First-principles data

| compound | symmetry | system | theory | remark | result |
|---|---|---|---|---|---|
| zinc-blende ZnSe | F-43m | Li on Zn's site next to a vacancy of Zn, charge -1, atom: Li with 4 Se at 2.44 to 3.13 Å, part of the defect | r2SCAN ΔSCF | such values missed their lab check, which had only other elements | core-level Li 1s binding-energy shift (relative to Li on Zn's site at charge -1) 0.88 eV; initial-state part of the Li 1s shift (relative to Li on Zn's site at charge -1) 0.72 eV; final-state (screening) part of the Li 1s shift (relative to Li on Zn's site at charge -1) 0.16 eV |
| alpha-GaN | - | germanium-for-gallium substitution next to a lithium-for-gallium substitution (GeGa–LiGa), charge -1, atom: Li with 4 N at 2.01 to 2.09 Å, part of the defect | HSE06 ΔSCF on r2SCAN geometries | such values missed their lab check, which had only other elements | core-level Li 1s binding-energy shift (relative to Li on Ga's site at charge -2) 0.53 eV |
| monoclinic HfO2 | P21/c | Al on Hf's site next to interstitial Li, charge 0, atom: Li with 5 O at 1.89 to 2.07 Å, 1 Al at 2.37 Å and 1 Hf at 2.72 Å, part of the defect | HSE06 ΔSCF on r2SCAN geometries | such values missed their lab check, which had only other elements | core-level Li 1s binding-energy shift (relative to Li on Hf's site at charge -3) 0.47 eV |
| diamond-cubic Ge | - | substitutional tin atom next to an interstitial lithium atom (Sn$_{\mathrm{Ge}}$–Li$_{\mathrm{i}}$), at the measured lattice, charge +1, atom: Li with 9 Ge at 2.53 to 2.88 Å and 1 Sn at 2.89 Å, part of the defect | r2SCAN ΔSCF | such values missed their lab check, which had only other elements; one k-point can split like atoms by about 0.3 eV | core-level Li 1s binding-energy shift (relative to interstitial Li at charge +1) -0.01 eV; initial-state part of the Li 1s shift (relative to interstitial Li at charge +1) 0.00 eV; final-state (screening) part of the Li 1s shift (relative to interstitial Li at charge +1) -0.01 eV |